Simulation summary

## YScTaNbO8 [P2]
MACE-MPA-0 (machine-learned potential) results
transverse elastic wave velocity in the polycrystal: 2.825 km/s
Debye temperature from elastic constants: 405.7 K